First-principles data

1. lithium lead indium chloride LiPbInCl₆ (space group P-31c, #163): r2SCAN+rVV10 average electron effective mass 1.20 m_0
2. sodium manganese vanadium selenide NaMnVSe₃ (space group P2₁/m, #11): r²SCAN average electron effective mass 3.30 m_0
3. lithium manganese indium chloride LiMnIn₂Cl₅ (space group Cmc2₁, #36): r2SCAN+U+rVV10 average electron effective mass 0.53 m_0
4. calcium magnesium technetium nitride CaMg₂TcN₄ (space group Pmn2₁, #31): r²SCAN average electron effective mass 3.30 m_0
5. F6 Si1 Sr1 (space group R-3m, #166): r²SCAN average electron effective mass 0.52 m_0
6. K3PrSb2O6 (space group P-3m1): r²SCAN average electron effective mass 0.86 m_0
7. yttrium gold selenide YAuSe₂ (space group Ama2, #40): r²SCAN average electron effective mass 0.35 m_0
8. AgHfVO5 (space group C2/c): r²SCAN average electron effective mass 1.60 m_0
9. C₁₄H₁₀O₄Sn (space group P-1, #2): r2SCAN+rVV10 average electron effective mass 5.40 m_0
10. Br1 Cl1 In1 K1 (space group P4mm, #99): r2SCAN+rVV10 average electron effective mass 0.33 m_0
11. C₆H₁₀AuCl (space group P4₁, #76): r2SCAN+rVV10 average electron effective mass 5.30 m_0
12. PrP5 (space group P21/m): r²SCAN average electron effective mass 0.49 m_0
13. NaFe2I2Br6 (space group P-1): r2SCAN+U+rVV10 average electron effective mass 1.70 m_0
14. bismuth magnesium palladium oxide Bi₂MgPdO₆ (space group P2₁/c, #14): r²SCAN average electron effective mass 0.99 m_0
15. Cu2Se (space group P43212): r²SCAN average electron effective mass 0.28 m_0
16. Li2Mg3TiO6 (space group C2/m): r²SCAN average electron effective mass 2.30 m_0
17. calcium vanadium oxide CaVO₃ (space group P-1, #2): r2SCAN+U average electron effective mass 5.50 m_0
18. potassium manganese sulfide K₂MnS₂ (space group Ibam, #72): r2SCAN+rVV10 average electron effective mass 0.57 m_0
19. H2 I3 K3 (space group C2/m, #12): r2SCAN+rVV10 average electron effective mass 0.55 m_0
20. O15 S2 Sb6 (space group Ccc2, #37): r²SCAN average electron effective mass 1.20 m_0
21. Ba1 O6 Sr1 W1 Zn1 (space group F-43m, #216): r²SCAN average electron effective mass 1.70 m_0
22. Y3Si6N11 (space group P4bm): r²SCAN average electron effective mass 2.60 m_0
23. Cs2 O3 Te1 (space group P321, #150): r2SCAN+rVV10 average electron effective mass 1.60 m_0
24. C₁₈H₁₀Cl₂N₂ (space group P2₁/c, #14): r2SCAN+rVV10 average electron effective mass 4.60 m_0
25. Mo1 O9 S3 (space group Cc, #9): r2SCAN+U average electron effective mass 4.80 m_0
26. barium yttrium titanium oxide Ba₆Y₂Ti₄O₁₇ (space group P6₃/mmc, #194): r²SCAN average electron effective mass 4.00 m_0
27. potassium manganese oxide KMnO₄ (space group Pnma, #62): r²SCAN average electron effective mass 7.60 m_0
28. UON (space group Pnma): r²SCAN average electron effective mass 6.60 m_0
29. skippenite (Bi₂TeSe₂): r2SCAN+rVV10 average electron effective mass 0.18 m_0
30. Ba2Ni3O8 (space group C2/m): r2SCAN+U average electron effective mass 3.60 m_0
31. bismuth cobalt titanium oxide Bi₂CoTiO₆ (space group P2₁/c, #14): r2SCAN+U average electron effective mass 1.20 m_0
32. cesium sodium germanide CsNaGe₂ (space group P2₁/c, #14): r²SCAN average electron effective mass 0.52 m_0